{"compound": "orthorhombic PbSnSSe", "space_group": "Pmm2", "method": "DFT-LDA", "bulk modulus [GPa]": 52}
{"compound": "tetragonal La6AlSn", "space_group": "P4/mmm", "method": "PET-OMat-S (machine-learned potential)", "bulk modulus [GPa]": 39}